Q: What does optB88-vdW//rev-vdW-DF2 give for the reaction SiCl3CH3* → SiCl2CH3* + Cl* on Ru(0001) (remark: the same calculation in rev-vdW-DF2 missed its lab check)?
A: The intrinsic activation energy of the surface step, from the adsorbed reactant is 0.45 eV and the saddle-point energy with respect to the gaseous reactant is -0.27 eV.

Task: estimate the r2SCAN+rVV10//rev-vdW-DF2 result for chlorine transfer to the surface (MoO2Cl2* → MoO2Cl* + Cl*) on tetragonal MoSi2(112) with Si termination and an initial Si adatom density of 16.9 nm⁻² (slab cell with a surface area of 1.24 nm²) (remark: the same calculation in rev-vdW-DF2 missed its lab check on clean surfaces' barriers; the surface itself rearranges; the layer rearranges into a lower form than its reference; the layer has a lower arrangement that the search missed; counts from the reactant's rearranged layer).
Answer: intrinsic activation energy of the surface step, from the adsorbed reactant 0.29 eV

Q: What does r2SCAN+rVV10//rev-vdW-DF2 give for breakdown of CH3N(CH)CCH already adsorbed on Al/Co-terminated CoAl(110) into CH3NCCH* and CH* (remark: the same calculation in rev-vdW-DF2 missed its lab check; the slab's lower magnetic state isn't used)?
A: The intrinsic activation energy of the surface step, from the adsorbed reactant is 0.62 eV.

Task: estimate the rev-vdW-DF2 result for C2H5* dissociation to CH3CH* + H* at the (0001) surface of cobalt (remark: this method missed its lab check).
Answer: intrinsic activation energy of the surface step, from the adsorbed reactant 0.42 eV

Q: What does optB88-vdW//rev-vdW-DF2 give for cyclo[CH(O)CH2CH2CHCHCH2CH2CH]* → cyclo[CCH2CH2CH(O)CHCH2CH2CH]* + H* on Rh(211) (remark: the same calculation in rev-vdW-DF2 missed its lab check)?
A: The intrinsic activation energy of the surface step, from the adsorbed reactant is 0.42 eV.

Q: What does RPBE//rev-vdW-DF2 give for CO2* dissociation to CO* + O* on O/Ir(111) with an initial coverage of 9.7 O atoms/nm² (slab cell with a surface area of 1.03 nm²) (remark: the layer rearranges into a higher form than its reference, and a lower one may exist; the search may have missed a lower arrangement of the layer; the reactant is unbound in this method, so this means little)?
A: The intrinsic activation energy of the surface step, from the adsorbed reactant is 2.45 eV.

Task: estimate the RPBE//rev-vdW-DF2 result for the reaction Al(CH3CH(CH2)CH3)(CH3CH(CH3)O)* → Al(CH3CH(CH2)CH3)* + CH3CH(CH3)O* on Al-terminated Al3Ti(110) (remark: the saddle has no imaginary mode on a rigid slab).
Answer: intrinsic activation energy of the surface step, from the adsorbed reactant 0.77 eV

Q: What does optB88-vdW//rev-vdW-DF2 give for the elementary step CH3N(CH2)CH2CH(CH3)O* → CH3CH(O)CH2N(CH2)CH2* + H* on the Ni-terminated (100) surface of δ-Ni2Si (axes b < a < c) (remark: the same calculation in rev-vdW-DF2 missed its lab check)?
A: The intrinsic activation energy of the surface step, from the adsorbed reactant is 0.76 eV.

Q: What does rev-vdW-DF2 give for the reaction SiH2SiH2* → 2 SiH2* on Mo(111) (remark: this method missed its lab check; the barrier may be too low, as DFT didn't follow the whole path; the saddle is mainly another motion than the bond's breaking)?
A: The intrinsic activation energy of the surface step, from the adsorbed reactant is 0.66 eV.

Q: What does RPBE//rev-vdW-DF2 give for loss of a C atom from CNH2* to the Ni/Si-terminated NiSi(111) surface, leaving NH2* + C*?
A: The intrinsic activation energy of the surface step, from the adsorbed reactant is 0.79 eV.

Task: estimate the r2SCAN+rVV10//rev-vdW-DF2 result for the elementary step Mo(NH3)I* → MoI* + NH3* on the Mo/N termination of β-Mo2N(001) (remark: the same calculation in rev-vdW-DF2 missed its lab check).
Answer: intrinsic activation energy of the surface step, from the adsorbed reactant 0.79 eV

Task: estimate the rev-vdW-DF2 result for the bond scission of adsorbed SiH3N(CH3)2 that gives N(CH3)2* and SiH3* on the Si-terminated (110) surface of Mo3Si (remark: this method missed its lab check; the barrier may be too low, as DFT didn't follow the whole path).
Answer: intrinsic activation energy of the surface step, from the adsorbed reactant 1.54 eV and saddle-point energy with respect to the gaseous reactant -0.73 eV

Task: estimate the r2SCAN+rVV10//rev-vdW-DF2 result for surface decomposition of H2O* to OH* + H* on the Si termination of NiSi2(111) (remark: the same calculation in rev-vdW-DF2 missed its lab check).
Answer: intrinsic activation energy of the surface step, from the adsorbed reactant 0.49 eV and saddle-point energy with respect to the gaseous reactant 0.14 eV

Task: estimate the RPBE//rev-vdW-DF2 result for dissociation of adsorbed WCl6 into WCl5* and Cl* on Si-terminated t-WSi2(112) (tetragonal) (remark: the barrier may be too low, as DFT didn't follow the whole path; the top lies below the separated reactants or products).
Answer: intrinsic activation energy of the surface step, from the adsorbed reactant -0.04 eV and saddle-point energy with respect to the gaseous reactant -1.34 eV

Q: What does RPBE//rev-vdW-DF2 give for N(CH3)2 transfer from adsorbed Al(N(CH3)2)3 to the Al/Sc-terminated Al3Sc(111) surface to leave adsorbed Al(N(CH3)2)2?
A: The intrinsic activation energy of the surface step, from the adsorbed reactant is 0.57 eV and the saddle-point energy with respect to the gaseous reactant is 0.25 eV.

Task: estimate the RPBE//rev-vdW-DF2 result for loss of one Cl atom from adsorbed SiClF2 to the surface, forming SiF2* and Cl*, on Si-terminated TiSi2 (C54) (111) (remark: the saddle has no imaginary mode on a rigid slab).
Answer: intrinsic activation energy of the surface step, from the adsorbed reactant 0.23 eV

Task: estimate the RPBE//rev-vdW-DF2 result for surface decomposition of SiH2Cl2* to SiHCl2* + H* on the Si termination of TaSi2(10-12).
Answer: intrinsic activation energy of the surface step, from the adsorbed reactant 0.06 eV and saddle-point energy with respect to the gaseous reactant 0.08 eV

Task: estimate the optB88-vdW//rev-vdW-DF2 result for the reaction CH3N(CH2)CH2CHN(CH3)CH3* → CH3N(CH2)CH2CHN(CH2)CH3* + H* on Co/Si-terminated CoSi(100) (remark: the same calculation in rev-vdW-DF2 missed its lab check).
Answer: intrinsic activation energy of the surface step, from the adsorbed reactant 0.85 eV

Task: estimate the RPBE//rev-vdW-DF2 result for the reaction Ti(NH2)I4* → Ti(NH)I4* + H* on N/Ti-terminated TiN(100).
Answer: intrinsic activation energy of the surface step, from the adsorbed reactant 1.29 eV

Q: What does RPBE//rev-vdW-DF2 give for Al(N(CH3)2)2Br* → Al(N(CH3)2)Br* + N(CH3)2* on the Al-terminated γ-TiAl(110) surface?
A: The intrinsic activation energy of the surface step, from the adsorbed reactant is 0.78 eV and the saddle-point energy with respect to the gaseous reactant is -0.62 eV.

Q: What does r2SCAN+rVV10//rev-vdW-DF2 give for the reaction B2* → 2 B* on Si-terminated CoSi2(111) (remark: the same calculation in rev-vdW-DF2 missed its lab check; the saddle has no imaginary mode on a rigid slab; the barrier may be too low, as DFT didn't follow the whole path)?
A: The intrinsic activation energy of the surface step, from the adsorbed reactant is 1.95 eV.

Task: estimate the rev-vdW-DF2 result for NH2NH* dissociation to NH2N* + H* on the HfN(100) surface exposing both Hf and N (remark: this method missed its lab check; the program warned about an electronic state).
Answer: intrinsic activation energy of the surface step, from the adsorbed reactant 1.80 eV

Q: What does r2SCAN+rVV10//rev-vdW-DF2 give for the reaction C2H5* → CH3* + CH2* on Si-terminated MnP-type RhSi(011) (axes b < a < c) (remark: the same calculation in rev-vdW-DF2 missed its lab check)?
A: The intrinsic activation energy of the surface step, from the adsorbed reactant is 2.33 eV.

Q: What does optB88-vdW//rev-vdW-DF2 give for the reaction CHCHCHCHCHCH* → 2 CHCHCH* on Cu(111) (remark: the same calculation in rev-vdW-DF2 missed its lab check)?
A: The intrinsic activation energy of the surface step, from the adsorbed reactant is 1.64 eV.